Simulation summary

Q: What does DFT (PBEsol) give for Pd$_2$AuMg intermetallic [P4$_2$/mmc] (+1.5% uniaxial strain along [110])?
A: The volume is 15.7 Å³ per atom.

Q: What does HSE06 hybrid DFT give for CoSi$_2$ (cobalt disilicide) [P6/mmm]?
A: The density of states within about 0.2 eV of the Fermi level is 0.552 states/eV per atom and the mean Fermi velocity is 6.050 10⁵ m/s.